RhCo7 (space group Fm-3m)
functional: r²SCAN
density: 9.385 g/cc
average nearest-neighbor distance ⟨dNN⟩: 2.526 angstrom
unit-cell parameter a: 7.145 angstrom
mean bond length between the Co site and its 12 nearest neighbours: 2.526 angstrom